Simulation summary

Compound & Space group & System & Functional & Remark & Lowest stable charge state q [e] \\
\hline
ordered In$_{0.75}$Al$_{0.25}$As & P$\bar{4}$3m & C in an interstitial position ($\mathrm{C_{i}}$), chemically ordered alloy & HSE06 hybrid DFT & a lower state may be missing; this method missed its lab check & 0.00 \\
alpha-GeSe & Pnma & N in an interstitial position ($\mathrm{N_{i}}$) & r²SCAN+rVV10 with HSE06 band edges & a charge may not be stable; a lower state may be missing; a further charge may be stable & -3 \\
hexagonal La$_{2}$O$_{3}$ & P$\bar{3}$m1 & substitutional Cl impurity at the O site ($\mathrm{Cl_{O}}$), at the 1a Wyckoff position with 6 La + 6 O neighbours, average distance 2.94 Å & r²SCAN with HSE06 band edges & a further charge may be stable; this method missed its lab check & 0.00 \\
ZnSe & - & P in an interstitial position ($\mathrm{P_{i}}$) & HSE06 hybrid DFT & a lower state may be missing; a further charge may be stable; this method missed its lab check & -1 \\
GeSi3 & P-4m2 & Ni on Ge's site, an ordered alloy & DD-RSH-CAM & a further charge may be stable; a charge may not be stable; this method missed its lab check & -2 \\
2H-MoSe$_{2}$ & - & substitutional Ge impurity at the Mo site ($\mathrm{Ge_{Mo}}$) & r²SCAN+rVV10 with HSE06 band edges & - & -2 \\
β-Ga$_{2}$O$_{3}$ & C2/m & substitutional Mn impurity at the Ga site ($\mathrm{Mn_{Ga}}$), at the 4i position with 6 O nearest neighbours at 2.00 Å on average & HSE06 hybrid DFT & this method missed its lab check & -1 \\
HfZrO4 & P-1 & Ge on Zr's site, an ordered alloy & DD-RSH-CAM & - & -2 \\
monoclinic ZrO$_{2}$ & - & substitutional Rh impurity at the Zr site ($\mathrm{Rh_{Zr}}$) & r²SCAN with HSE06 band edges & a further charge may be stable & -3 \\
Si2ON2 & Cmc21 & interstitial Ru & DD-RSH-CAM & a lower state may be missing; the carriers may be the host's own; a charge may not be stable; this method missed its lab check & -3 \\
rhombohedral GeTe & - & Cl in an interstitial position ($\mathrm{Cl_{i}}$) & r²SCAN+rVV10 with HSE06 band edges & a lower state may be missing; the guest may have taken a host atom's site; this method missed its lab check & -1 \\
HfO2 & Pca21 & N on O's site, on the 4a site with 3 Hf + 1 O neighbours at a mean 2.21 Å & r²SCAN with HSE06 band edges & a further charge may be stable; this method missed its lab check & -1 \\
zinc-blende SiC & - & substitutional In impurity at the C site ($\mathrm{In_{C}}$) & HSE06 hybrid DFT & not checked against measurements & -1 \\
AlSb & - & Ti in an interstitial position ($\mathrm{Ti_{i}}$) & HSE06 hybrid DFT & a lower state may be missing; this method missed its lab check & 0.00 \\
2H-MoS$_{2}$ & P6$_{3}$/mmc & substitutional Pt impurity at the Mo site ($\mathrm{Pt_{Mo}}$) & r²SCAN+rVV10 with HSE06 band edges & a charge may not be stable & -2 \\
quartz-type GeO$_{2}$ & - & Mo in an interstitial position ($\mathrm{Mo_{i}}$) & DD-RSH-CAM & a lower state may be missing; this method missed its lab check & -2 \\
α-BeO & - & substitutional Ni impurity at the Be site ($\mathrm{Ni_{Be}}$) & DD-RSH-CAM & this method missed its lab check & -2 \\
rutile TiO2 & P42/mnm & interstitial F & r²SCAN with HSE06 band edges & a lower state may be missing & -1 \\
fluorite CaF$_{2}$ & - & substitutional Cl impurity at the F site ($\mathrm{Cl_{F}}$) & DD-RSH-CAM & a further charge may be stable & 0.00 \\
ordered Sc$_{0.125}$Al$_{0.875}$N & Cm & substitutional Mo impurity at the Sc site ($\mathrm{Mo_{Sc}}$), chemically ordered alloy & DD-RSH-CAM & a charge may not be stable & -2 \\
tetragonal BaTiO$_{3}$ & - & substitutional Co impurity at the Ba site ($\mathrm{Co_{Ba}}$) & HSE06 hybrid DFT & the perfect host is probably unstable at 0 K; this method missed its lab check & 0.00 \\
α-Al$_{2}$O$_{3}$ & R$\bar{3}$c & Si in an interstitial position ($\mathrm{Si_{i}}$) & r²SCAN with HSE06 band edges & a lower state may be missing; a charge may not be stable & -4 \\
h-BN & P6$_{3}$/mmc & substitutional Ce impurity at the B site ($\mathrm{Ce_{B}}$) & HSE06 hybrid DFT & a charge may not be stable; not checked against measurements & -2 \\
ZnInGaO$_{4}$ & R3m & substitutional Pt impurity at the Ga site ($\mathrm{Pt_{Ga}}$) & HSE06 hybrid DFT & - & -1 \\
2H-WSe$_{2}$ & - & substitutional Re impurity at the W site ($\mathrm{Re_{W}}$) & HSE06 hybrid DFT & a charge may not be stable & -1 \\
GaAs & - & W in an interstitial position ($\mathrm{W_{i}}$) & DD-RSH-CAM & a lower state may be missing; this method missed its lab check & 0.00 \\
2H-WS2 & P63/mmc & Au on W's site & r²SCAN+rVV10 with HSE06 band edges & a charge may not be stable; a lower state may be missing & -2 \\
alpha-Si$_{3}$N$_{4}$ & - & substitutional Br impurity at the N site ($\mathrm{Br_{N}}$), Wyckoff position 6c, coordinated by 3 Si at an average distance of 1.73 Å & r²SCAN with HSE06 band edges & a charge may not be stable; the carriers may be the host's own & -3 \\
cubic CdS & F$\bar{4}$3m & substitutional W impurity at the Cd site ($\mathrm{W_{Cd}}$) & HSE06 hybrid DFT & a further charge may be stable & 0.00 \\
ordered PbZr$_{0.5}$Ti$_{0.5}$O$_{3}$ & R3m & As in an interstitial position ($\mathrm{As_{i}}$) & HSE06 hybrid DFT & a lower state may be missing; the guest may have taken a host atom's site; a further charge may be stable; this method missed its lab check & -3 \\
AlAs & - & P in an interstitial position ($\mathrm{P_{i}}$) & DD-RSH-CAM & a lower state may be missing; a further charge may be stable; this method missed its lab check & -1 \\
B-Nb2O5 & C2/c & Ru on Nb's site & DD-RSH-CAM & - & -3 \\